When VP (space group I41md) is calculated with r²SCAN, the ρ_calc is 5.16 g/cc, the decomposition energy (negative if stable) is 28 meV atom⁻¹, the crystal binding energy relative to isolated atoms is 4.92 eV/atom and the electronic DOS g(E_F) is 0.13 per eV per atom. Measurements on VP (P63/mmc) find a density of 5 g/cm³ (specific gravity).
When Li₂CoPt₆Ga₃ (space group I4/mmm) is calculated with r²SCAN, the ρ_calc is 14.60 g/cc, the decomposition energy (negative if stable) is 4 meV atom⁻¹, the crystal binding energy relative to isolated atoms is 4.88 eV/atom and the electronic DOS g(E_F) is 0.18 per eV per atom.
When GaNbMoO₇ (space group P3̄) is calculated with r2SCAN+rVV10, the ρ_calc is 4.90 g/cc, the decomposition energy (negative if stable) is 68 meV atom⁻¹ and the crystal binding energy relative to isolated atoms is 5.92 eV/atom.
We ran r²SCAN on RbNaZn₂Se₃ (space group C2/c) (spin-restricted) and found that its ρ_calc is 4.06 g/cc and its crystal binding energy relative to isolated atoms is 2.82 eV/atom.
When AcScHfO5 (space group Pbam) is calculated with r²SCAN, the ρ_calc is 7.62 g/cc and the crystal binding energy relative to isolated atoms is 7.31 eV/atom.
We ran r²SCAN on CdTi₂Te₄ (space group Fd3̄m) and found that its ρ_calc is 5.70 g/cc, its decomposition energy (negative if stable) is 50 meV atom⁻¹, its crystal binding energy relative to isolated atoms is 3.51 eV/atom and its electronic DOS g(E_F) is 0.34 per eV per atom.
When Zn₃InGaN₄ (space group Pm) is calculated with r²SCAN, the ρ_calc is 6.49 g/cc, the decomposition energy (negative if stable) is 32 meV atom⁻¹, the crystal binding energy relative to isolated atoms is 3.35 eV/atom and the electronic DOS g(E_F) is 0.02 per eV per atom.
When Y₃Ni₆N (space group Pm) is calculated with r²SCAN, the ρ_calc is 7.13 g/cc, the decomposition energy (negative if stable) is 79 meV atom⁻¹, the crystal binding energy relative to isolated atoms is 5.10 eV/atom and the electronic DOS g(E_F) is 0.62 per eV per atom.